Calculated properties

At the DFT-HSE06 level, CoNi3Mn4 in Im-3m shows a V/N of 13 Å^3/atom.
At the DFT-r2SCAN level, Cd4HgS4Te in Imm2 shows a calculated smallest valence-to-conduction band gap at the same k-point of 0.650 eV.
At the DFT-PBEsol level, In2PbICl5 in P1 shows an effective mass of electrons of 1.22 m_0.
At the DFT-PBEsol level, Si2SeS2 in Cc (remark: doubtful) shows a cell length a of 8.060 Å, a unit cell dimension c of 6.016 Å and a conventional unit cell angle β of 127.7 deg.
According to SCAN, BaRa3F8 in Pm-3m (remark: doubtful: it includes the strain energy of another functional's geometry) has a formation energy of -4.1 eV per atom.
At the DFT-r2SCAN level, BeCdGe2P4 in I-4 shows a θD from the mean sound velocity of 433.4 K.
At the DFT-r2SCAN level, Ga2AlPSb2 in P3m1 (ε_biax = +2% in the (10-10) plane, all other strains zero) shows a density of states N(E) averaged over approximately EF ± 0.2 eV of 0.030 states/eV per atom, a strain energy of 9.405 meV/atom and an average in-plane normal stress (+ tensile, − compressive) of 2.751 GPa.
According to PET-OMAD-S (machine-learned potential), K2AgRhH6 in P-3m1 (remark: without LO-TO splitting) has a highest phonon wavenumber at q = 0 (without LO–TO splitting) of 1836 1/cm.
At the DFT-r2SCAN level, half-Heusler MgAuSn in F-43m shows an intrinsic resistivity at 300 K of 7 μΩ cm.
At the MACE-MPA-0 (machine-learned potential) level, Co4HfNbSi4 in Cmmm (ε_[100] = +1.6%, uniaxial) shows a strain energy of 2.685 meV/atom and a σ (uniaxial, tension positive) of 3.967 GPa.
At the DFT-r2SCAN level, wurtzite boron phosphide (biaxially strained by -3% in the (0001) plane) shows an out-of-plane strain normal to (0001) of 0.297 %.
According to DFT-r2SCAN, Nb2Cu in P4/nmm (in the Nb2Au lattice) has a bulk resistivity × MFP, c direction of 16.47 10⁻¹⁶ Ω m².